## Ir<sub>2</sub>Ga (P2/m), substitutional Co on the Ir site (CoIr) (next to 6 Ga and 7 Ir), 1 in 16
r2SCAN+rVV10 results
density of states N(E) averaged over approximately E<sub>F</sub> ± 0.4 eV: 0.548 states/eV per atom

## TaFeRhZn (1 1 0) surface (F-43m), 4.2 Å film
DFT (r2SCAN) results
calculated band gap: 0.0 eV

## HfIrGe (P6<sub>3</sub>mc)
DFT (PBEsol) results
bulk elastic modulus: 177 GPa

## Sn<sub>2</sub>Si<sub>5</sub>C<sub>6</sub>Ge (Cm), substitutional Ga on the Si site (GaSi) (site 2 of 5), 6.67% Ga
DFT (PBEsol) results
density of states N(E) averaged over approximately E<sub>F</sub> ± 0.4 eV: 0.079 states/eV per atom

## CaZrNi<sub>2</sub>Sb<sub>2</sub> (11-20) surface (R3m), 8.7 Å film
DFT (LDA) results
remark: doubtful: it includes the strain energy of another functional's geometry
surface energy σ: 1.5 J/m^2

## MgNbPt<sub>2</sub> (P4/mmm)
WC results
density of states N(E) averaged over approximately E<sub>F</sub> ± 0.2 eV: 0.399 states/eV per atom

## K2NaIrCl6 (I4/m), F substituting for Cl (2-fold site), 1 in 18
hybrid DFT (HSE06) results
remark: doubtful: it includes the strain energy of another functional's geometry
substitution energy: -1.4 eV

## dicalcium manganate (0 1 0) surface (Pbam), 9.2 Å film
DFT (PBEsol) results
EA: 2.9 eV

## BeHgGeSe<sub>4</sub> (I-4), neutral Hg monovacancy (VHg), 35-atom cell, from the pure elements
r2SCAN+D3(BJ)-ATM results
remark: doubtful: it includes the strain energy of another functional's geometry
ΔE<sub>f</sub>: 2.6 eV

## WTi2VC4 (R-3m), Fe substituting for W, 1 in 4
hybrid DFT (HSE06) results
substitution energy: 2.1 eV

## La<sub>3</sub>RuIn, film with its surfaces parallel to the (10-10) planes, about 13 Å thick (on the ordered crystal's own axes), with Y for the outermost La
BLYP results
vacuum work function: 2.1 eV

## iridium monoboride (Cmcm), substitutional Co on the Ir site (CoIr), 1 in 16
r2SCAN+rVV10 results
substitution energy: 0.8 eV

## IrSb (P63/mmc)
r2SCAN+SOC results
density of states N(E) averaged over approximately E<sub>F</sub> ± 0.2 eV: 0.458 states/eV per atom
average v<sub>F</sub>: 7.436 10⁵ m/s

## CsK<sub>2</sub>InF<sub>4</sub> (Cm)
DFT (r2SCAN) results
remark: doubtful
conduction-band effective mass: 0.76 m_e

## Ta<sub>3</sub>Pd (Pm-3n), neutral Pd monovacancy (VPd), 32-atom cell, Pd-rich
MACE-MPA-0 (machine-learned potential) results
ΔE<sub>f</sub>: 3.6 eV

## Co<sub>4</sub>Ni (0 0 1) surface (Immm), 18.3 Å film
DFT (PBEsol) results
density of states N(E) averaged over approximately E<sub>F</sub> ± 0.2 eV: 1.151 states/eV per atom
spin polarisation in the vicinity of the Fermi level: -74.84 %
maximum atom-resolved spin moment: 1.863 Bohr magnetons

## Ti<sub>5</sub>Ge<sub>3</sub> (P6<sub>3</sub>/mcm), substitutional Mn on the Ge site (MnGe), 1 in 12
hybrid DFT (HSE06) results
density of states N(E) averaged over approximately E<sub>F</sub> ± 0.4 eV: 0.466 states/eV per atom

## La<sub>4</sub>IrO<sub>7</sub> (C2/m), substitutional Ba on the La site (BaLa) (8-fold site), 1 in 12
vdW-DF-cx results
remark: doubtful: it includes the strain energy of another functional's geometry
substitution energy: 2.7 eV

## Mg<sub>3</sub>Y<sub>3</sub>IrPt<sub>2</sub> (10-10) surface (P-62m), 12.6 Å film
hybrid DFT (HSE06) results
density of states N(E) averaged over approximately E<sub>F</sub> ± 0.2 eV: 0.501 states/eV per atom

## Co<sub>3</sub>Ni<sub>3</sub>Si<sub>4</sub> (Pmm2), neutral Si monovacancy (VSi) (site 2 of 4), 30-atom cell
DFT (r2SCAN) results
density of states N(E) averaged over approximately E<sub>F</sub> ± 0.4 eV: 0.620 states/eV per atom
spin polarisation in the vicinity of the Fermi level: -30.09 %
cell spin magnetic moment: 10.4 Bohr magnetons
maximum atom-resolved spin moment: 1.383 Bohr magnetons

## TiPtPd (Pnma), neutral Ti-on-Pd antisite, 24-atom cell, from the pure elements
PET-OMAD-S (machine-learned potential) results
ΔE<sub>f</sub>: 0.5 eV

## NdTe, (001) film, about 10 Å thick, with Mn for the outermost Nd
hybrid DFT (HSE06) results
vacuum work function: 4.0 eV

## In<sub>2</sub>GeSiO<sub>7</sub> (Cm), substitutional Ti on the In site (TiIn), 1 in 6
DFT (PBEsol) results
substitution energy: -3.1 eV

## Mg<sub>2</sub>RhAu (Fm-3m), substitutional Cu on the Rh site (CuRh), 1 in 8
hybrid DFT (HSE06) results
density of states N(E) averaged over approximately E<sub>F</sub> ± 0.4 eV: 0.337 states/eV per atom